First-principles data

AlN, complex formed by magnesium incorporated on the aluminum sublattice and hafnium incorporated on the aluminum sublattice, charge +1, spin 1/2, about Cs symmetry / HSE06 hybrid DFT / sum of Al atomic spin populations -0.01 electrons / sum of Hf atomic spin populations 0.00 electrons / sum of Mg atomic spin populations 0.03 electrons / sum of N atomic spin populations 0.98 electrons
α-Al2O3 [R-3c], Ru on Al's site, charge -2, spin 1/2, about C1 symmetry / HSE06 hybrid DFT (remark: this charge is never the stable one) / sum of Al atomic spin populations 0.00 electrons / sum of O atomic spin populations 0.18 electrons / sum of Ru atomic spin populations 0.81 electrons